First-principles data

PBEsol predicts that ordered Ba0.5Ca0.5Zn0.5Mg0.5 in F-43m, cubic has an electronic density of states near the Fermi level (within about 0.2 eV) of 0.855 states/eV per atom, an average Fermi velocity of 3.467 10⁵ m/s, a polycrystalline shear modulus in the Voigt-Reuss-Hill approximation of 12.45 GPa, an E_VRH of 31.87 GPa, a C11 of 35.69 GPa and a C12 of 18.33 GPa.

BEEF-vdW gives YNi3Cu2 intermetallic in P6/mmm, hexagonal an electronic density of states near the Fermi level (within about 0.2 eV) of 0.697 states/eV per atom.

r2SCAN+SOC gives Mo2Si in I4/mcm an electronic density of states near the Fermi level (within about 0.2 eV) of 0.722 states/eV per atom.

mBEEF predicts that Zr4InC2S in P-6m2 has an electronic density of states near the Fermi level (within about 0.2 eV) of 0.221 states/eV per atom.

TM predicts that Ta4Mo5 intermetallic in P-3m1, trigonal has an electronic density of states near the Fermi level (within about 0.2 eV) of 0.581 states/eV per atom.

HSEsol gives BaMgZn in P4/nmm (remark: doubtful: the average over energy may be far from the value at the Fermi level itself, and can even change the other way) an electronic density of states near the Fermi level (within about 0.2 eV) of 0.589 states/eV per atom.

r2SCAN+rVV10 gives CaAuCuGe2 in I-4m2 an electronic density of states near the Fermi level (within about 0.2 eV) of 0.292 states/eV per atom.

LDA (VWN) predicts that Heusler SnNi2Ti has an electronic density of states near the Fermi level (within about 0.2 eV) of 0.664 states/eV per atom and an average Fermi velocity of 3.106 10⁵ m/s.

r2SCAN+SOC predicts that titanium cobalt boride (TiCo3B) in Pm-3m, cubic (remark: doubtful: the average over energy may be far from the value at the Fermi level itself, and can even change the other way) has an electronic density of states near the Fermi level (within about 0.2 eV) of 0.309 states/eV per atom.

LDA predicts that YCoAl5 intermetallic in P4/mmm, tetragonal (+3% [100] uniaxial strain, lateral dimensions fixed) has an electronic density of states near the Fermi level (within about 0.2 eV) of 0.283 states/eV per atom.

PBEsol predicts that NiCuAg3 intermetallic in Cm, monoclinic (external pressure of 16 GPa) has an electronic density of states near the Fermi level (within about 0.2 eV) of 0.392 states/eV per atom.

HSE06 gives TaW3Mo4 in Pmmm an electronic density of states near the Fermi level (within about 0.2 eV) of 0.422 states/eV per atom, a polycrystalline shear modulus in the Voigt-Reuss-Hill approximation of 149.5 GPa, an E_VRH of 383.7 GPa, a Voigt-Reuss-Hill Poisson ratio ν_VRH of 0.283, a longitudinal sound velocity vl (polycrystalline) of 5.812 km/s and an isotropic aggregate VS of 3.196 km/s.